Within r2SCAN+U, Ni2CoSbO6 (P1) is found to have an energy above hull (E_hull) of 65 meV per atom, a calculated density of 6.30 g/cc and a formation energy per atom including spin-orbit coupling of -1.338 eV/atom.

Ca2(PO4)Br (Pbcm) was studied in HSE, where its computed electronic band gap equals 5.91 eV.

Within r2SCAN+U, LaMnFeO5 (Pbam) is found to have a per-atom electron population of the occupied La(5d) states of 1.1, an occupied La 5d band centre relative to the VBM of -3.38 eV, a per-atom electron population of the occupied La(4f) states of 0.2, an occupied La 4f band centre relative to the VBM of -2.43 eV, a per-atom electron population of the occupied Mn(3d) states of 4.8 and an occupied Mn 3d band centre relative to the VBM of -4.51 eV.

Ca3YIn2 (Pmc21) was studied in r²SCAN, where its lightness (L*) equals 79, its CIELAB a* equals -1, its CIELAB b* equals 5 and its chroma in the CIE L*a*b* colour space equals 5.